First-principles data

Crystal	System	Theory	Remark	Fermi contact term for ⁶⁹Ga [MHz]	Ga-69 dipolar hyperfine constant A_dip (A∥ = A_iso + 2A_dip) [MHz]
hexagonal GaN	nitrogen-site antimony, charge +1, spin 1/2, about C1 symmetry, nucleus: Ga with 3 N at 1.92 to 1.94 Å and 1 Sb at 2.41 Å, 2.41 Å from the atom with the most spin	r²SCAN on HSE06 geometries	the isotropic part lacks core polarization; in a test radical the isotropic part was over 25% off the all-electron value	-41.6	5.75